Computed values

| crystal | space group | functional | remark | formation energy from the elements [eV atom⁻¹] |
|---|---|---|---|---|
| InGa5N5Sb | P3m1 | DFT-LDA | - | -0.43 |
| TaNbCo2SiGe | I-4 | PET-OMat-S (machine-learned potential) | - | -0.54 |
| Pb6HgSe3Te4 | R3m | hybrid DFT (HSE06) | - | -0.33 |
| Sc2AgGa | Fm-3m | r²SCAN+rVV10 | - | -0.52 |
| ordered BaS0.5Te0.5 | R3m | DFT (PBEsol) | - | -1.64 |
| ZnSnS2 | Pmc21 | DFT-LDA | doubtful: it includes the strain energy of another functional's geometry | -0.49 |
| H-phase Ti2AlN | - | DFT-LDA | - | -1.42 |
| CaSrSeTe | R3m | PBEsol+D3 | - | -1.87 |
| NbTi2C2 | R-3m | PET-OMAD-S (machine-learned potential) | - | -0.75 |
| ZrTaRu2 | P4/mmm | optB88-vdW | - | -0.49 |
| AlB4N5 | I-4 | DFT (PBEsol) | - | -1.24 |
| SrZn2Al2 | I4/mmm | DFT-LDA | doubtful: it includes the strain energy of another functional's geometry | -0.31 |